Calculated properties

- amorphous phase of In-Ga-Zn-O with 1:1:2 cation stoichiometry, In atom (bonded to 5 O; 3.85 Å from the defect) at an O vacancy (charge 0; the missing O was bonded to 1 In and 2 Zn; nearest metals Zn at 1.6 Å, Zn at 1.6 Å, In at 2.1 Å, Zn at 2.8 Å and In at 3.0 Å): r2SCAN meta-GGA (remark: not checked against measurements; a learned potential made the glass; with the core hole its sign may differ) initial-state In 1s core-level binding energy shift relative to the In average in the defect-free film -0.03 eV, ΔE_B(In 1s, initial state) with respect to the same site in the defect-free cell 0.02 eV